Simulation summary

When In₂TeS (Cm) is calculated with rev-vdW-DF2, the Voigt–Reuss–Hill shear modulus is 12.47 GPa, the Young's modulus (Voigt–Reuss–Hill average) is 31.98 GPa and the polycrystalline Poisson's ratio ν (Hill average) is 0.283.
We ran PET-OMat-S (machine-learned potential) on TiWRu3Co2Ni (I212121) and found that its Voigt–Reuss–Hill shear modulus is 107.4 GPa, its Young's modulus (Voigt–Reuss–Hill average) is 279.2 GPa, its highest Γ-point phonon frequency of the simulation cell is 261.8 1/cm, its ΔE_mix vs. P-4m2 TiWRu₃Co₃ and P-4m2 TiWRu₃Ni₃ is -3.430 meV atom⁻¹, its polycrystalline Poisson's ratio ν (Hill average) is 0.300 and its aggregate compressional wave velocity VP is 5.760 km s⁻¹.
We ran MACE-MPA-0 (machine-learned potential) on LaIrAl₂ (R3m) and found that its Voigt–Reuss–Hill shear modulus is 31.85 GPa, its Young's modulus (Voigt–Reuss–Hill average) is 83.56 GPa, its elastic modulus C11 is 175.8 GPa, its elastic modulus C12 is 90.93 GPa, its elastic modulus C13 is 37.76 GPa and its elastic modulus C33 is 73.64 GPa.
We ran PET-MAD-S 1.6 (machine-learned potential) on YPt₂In (P2₁/m) and found that its Voigt–Reuss–Hill shear modulus is 36.45 GPa, its Young's modulus (Voigt–Reuss–Hill average) is 98.80 GPa, its polycrystalline Poisson's ratio ν (Hill average) is 0.355, its aggregate compressional wave velocity VP is 3.648 km s⁻¹, its polycrystalline shear wave velocity is 1.729 km s⁻¹ and its Debye temperature from elastic wave velocities is 212.6 K.
We ran HSE06 on YScAlN₃ (Cm) and found that its Voigt–Reuss–Hill shear modulus is 111.7 GPa, its Young's modulus (Voigt–Reuss–Hill average) is 274.2 GPa, its ΔE_mix vs. C2/m Sc₂AlN₃ and C2/m Y₂AlN₃ is 47.49 meV atom⁻¹, its polycrystalline Poisson's ratio ν (Hill average) is 0.227, its aggregate compressional wave velocity VP is 8.108 km s⁻¹ and its polycrystalline shear wave velocity is 4.817 km s⁻¹.
When LiScPb₂O₆ (R3) is calculated with SevenNet-0 (machine-learned potential), the Voigt–Reuss–Hill shear modulus is 42.60 GPa, the Young's modulus (Voigt–Reuss–Hill average) is 110.2 GPa, the elastic modulus C11 is 157.5 GPa, the elastic modulus C12 is 73.16 GPa, the elastic modulus C13 is 53.90 GPa and the elastic modulus C33 is 130.7 GPa.
When RbBa₂TaO₅ (Immm) is calculated with MACE-MPA-0 (machine-learned potential), the Voigt–Reuss–Hill shear modulus is 31.53 GPa, the Young's modulus (Voigt–Reuss–Hill average) is 82.38 GPa, the polycrystalline Poisson's ratio ν (Hill average) is 0.306, the aggregate compressional wave velocity VP is 4.288 km s⁻¹, the polycrystalline shear wave velocity is 2.266 km s⁻¹ and the Debye temperature from elastic wave velocities is 284.3 K.
When CuV2F12 (P-1) is calculated with PET-OMat-S+D3(BJ) (machine-learned potential), the Voigt–Reuss–Hill shear modulus is 12.52 GPa, the Young's modulus (Voigt–Reuss–Hill average) is 30.84 GPa and the polycrystalline Poisson's ratio ν (Hill average) is 0.231.
We ran SevenNet-0 (machine-learned potential) on In₆Al₃GaP₁₀ (C2) and found that its Voigt–Reuss–Hill shear modulus is 29.17 GPa, its Young's modulus (Voigt–Reuss–Hill average) is 76.16 GPa, its highest Γ-point phonon frequency of the simulation cell is 381.9 1/cm, its ΔE_mix vs. I-4m2 In₃Ga₂P₅ and I-4m2 In₃Al₂P₅ is -0.837 meV atom⁻¹, its polycrystalline Poisson's ratio ν (Hill average) is 0.305 and its Vickers hardness (empirical model) is 4.405 GPa.
We ran PET-OMat-S (machine-learned potential) on NiAg2Al5 (R3m) and found that its Voigt–Reuss–Hill shear modulus is 34.04 GPa, its Young's modulus (Voigt–Reuss–Hill average) is 90.84 GPa, its elastic modulus C11 is 126.3 GPa, its elastic modulus C12 is 69.00 GPa, its elastic modulus C13 is 70.15 GPa and its elastic modulus C33 is 155.6 GPa.
When Sn₄Hg₂Se₃Te₃ (Pm) is calculated with PET-MAD-S 1.6 (machine-learned potential), the Voigt–Reuss–Hill shear modulus is 12.09 GPa, the Young's modulus (Voigt–Reuss–Hill average) is 32.66 GPa, the highest Γ-point phonon frequency of the simulation cell is 184.5 1/cm, the polycrystalline Poisson's ratio ν (Hill average) is 0.351, the aggregate compressional wave velocity VP is 2.832 km s⁻¹ and the polycrystalline shear wave velocity is 1.358 km s⁻¹.
We ran PET-OMAD-S (machine-learned potential) on MoPt5Cu4 (P4/mmm) and found that its Voigt–Reuss–Hill shear modulus is 77.51 GPa, its Young's modulus (Voigt–Reuss–Hill average) is 207.2 GPa, its elastic modulus C11 is 340.8 GPa, its elastic modulus C12 is 131.5 GPa, its elastic modulus C13 is 180.7 GPa and its elastic modulus C33 is 243.2 GPa.
When Mg₂Cd₂ZnS₅ (Cm) is calculated with SevenNet-l3i5 (machine-learned potential), the Voigt–Reuss–Hill shear modulus is 18.48 GPa, the Young's modulus (Voigt–Reuss–Hill average) is 49.91 GPa, the polycrystalline Poisson's ratio ν (Hill average) is 0.350, the aggregate compressional wave velocity VP is 4.783 km s⁻¹, the polycrystalline shear wave velocity is 2.295 km s⁻¹ and the Debye temperature from elastic wave velocities is 267.8 K.
We ran MACE-MPA-0 (machine-learned potential) on Pt₆CuAgZn (Fmm2) and found that its Voigt–Reuss–Hill shear modulus is 62.74 GPa, its Young's modulus (Voigt–Reuss–Hill average) is 169.7 GPa, its highest Γ-point phonon frequency of the simulation cell is 188.1 1/cm, its ΔE_mix vs. Fmmm Pt₆Cu₂Zn and Fmmm Pt₆Ag₂Zn is 11.79 meV atom⁻¹, its polycrystalline Poisson's ratio ν (Hill average) is 0.352 and its aggregate compressional wave velocity VP is 4.016 km s⁻¹.
When Ta₃NbAs₂P₂ (Cm) is calculated with PET-MAD-S 1.6 (machine-learned potential), the Voigt–Reuss–Hill shear modulus is 104.0 GPa, the Young's modulus (Voigt–Reuss–Hill average) is 258.3 GPa, the highest Γ-point phonon frequency of the simulation cell is 380.9 1/cm, the ΔE_mix vs. Cm Nb₂AsP and Cm Ta₂AsP is 0.094 meV atom⁻¹, the polycrystalline Poisson's ratio ν (Hill average) is 0.242 and the aggregate compressional wave velocity VP is 5.365 km s⁻¹.
When In₂GaTe₃ (I4/mmm) is calculated with MACE-MPA-0 (machine-learned potential), the Voigt–Reuss–Hill shear modulus is 17.48 GPa, the Young's modulus (Voigt–Reuss–Hill average) is 45.70 GPa, the elastic modulus C11 is 61.82 GPa, the elastic modulus C12 is 34.54 GPa, the elastic modulus C13 is 22.74 GPa and the elastic modulus C33 is 72.53 GPa.
We ran SevenNet-l3i5 (machine-learned potential) on CaTi₂O₄ (Cmcm) and found that its Voigt–Reuss–Hill shear modulus is 81.94 GPa, its Young's modulus (Voigt–Reuss–Hill average) is 212.6 GPa, its polycrystalline Poisson's ratio ν (Hill average) is 0.297, its aggregate compressional wave velocity VP is 8.102 km s⁻¹, its polycrystalline shear wave velocity is 4.351 km s⁻¹ and its Debye temperature from elastic wave velocities is 651.4 K.
We ran MACE-MPA-0+D3(BJ) (machine-learned potential) on RbCdInI₄Br₂ (C2) and found that its Voigt–Reuss–Hill shear modulus is 4.09 GPa, its Young's modulus (Voigt–Reuss–Hill average) is 11.20 GPa, its highest Γ-point phonon frequency of the simulation cell is 169.3 1/cm, its ΔE_mix vs. P312 RbCdInBr₆ and P312 RbCdInI₆ is -2.993 meV atom⁻¹, its polycrystalline Poisson's ratio ν (Hill average) is 0.369 and its aggregate compressional wave velocity VP is 2.100 km s⁻¹.
We ran MACE-MPA-0 (machine-learned potential) on GaAl₂N₂P (P3m1) and found that its Voigt–Reuss–Hill shear modulus is 46.84 GPa, its Young's modulus (Voigt–Reuss–Hill average) is 125.2 GPa, its elastic modulus C11 is 198.0 GPa, its elastic modulus C12 is 77.19 GPa, its elastic modulus C13 is 90.51 GPa and its elastic modulus C33 is 250.4 GPa.
We ran PET-OMat-S (machine-learned potential) on Co₂Al₃Si (Fd-3m) and found that its Voigt–Reuss–Hill shear modulus is 81.50 GPa, its Young's modulus (Voigt–Reuss–Hill average) is 205.7 GPa, its elastic modulus C11 is 261.9 GPa, its elastic modulus C12 is 85.19 GPa, its elastic modulus C44 is 77.22 GPa and its polycrystalline Poisson's ratio ν (Hill average) is 0.262.
When LaIrZn (P-62m) is calculated with PET-OMat-S (machine-learned potential), the Voigt–Reuss–Hill shear modulus is 31.25 GPa, the Young's modulus (Voigt–Reuss–Hill average) is 84.21 GPa, the elastic modulus C11 is 119.0 GPa, the elastic modulus C12 is 65.78 GPa, the elastic modulus C13 is 81.34 GPa and the elastic modulus C33 is 143.8 GPa.
When CaCu₃Si₂Ge₂O₁₂ (C2/m) is calculated with r2SCAN, the Voigt–Reuss–Hill shear modulus is 160.3 GPa, the Young's modulus (Voigt–Reuss–Hill average) is 397.4 GPa, the maximum spin magnetic moment on a single atom is 0.687 Bohr magnetons, the ΔE_mix vs. Im-3 CaCu₃Ge₄O₁₂ and Im-3 CaCu₃Si₄O₁₂ is 7.886 meV atom⁻¹, the polycrystalline Poisson's ratio ν (Hill average) is 0.240 and the aggregate compressional wave velocity VP is 8.951 km s⁻¹.
We ran PET-OMat-S (machine-learned potential) on WTa₂Ru₅ (Fmm2) and found that its Voigt–Reuss–Hill shear modulus is 83.11 GPa, its Young's modulus (Voigt–Reuss–Hill average) is 225.4 GPa, its highest Γ-point phonon frequency of the simulation cell is 243.1 1/cm, its polycrystalline Poisson's ratio ν (Hill average) is 0.356, its aggregate compressional wave velocity VP is 5.089 km s⁻¹ and its polycrystalline shear wave velocity is 2.407 km s⁻¹.
We ran GAM on CdHgZn₂TeSe₃ (Pm) and found that its Voigt–Reuss–Hill shear modulus is 15.32 GPa, its Young's modulus (Voigt–Reuss–Hill average) is 40.26 GPa, its highest Γ-point phonon frequency of the simulation cell is 163.8 1/cm, its ΔE_mix vs. Pm CdHgZn₂Te₄ and Pm CdHgZn₂Se₄ is 21.23 meV atom⁻¹, its polycrystalline Poisson's ratio ν (Hill average) is 0.314 and its aggregate compressional wave velocity VP is 3.185 km s⁻¹.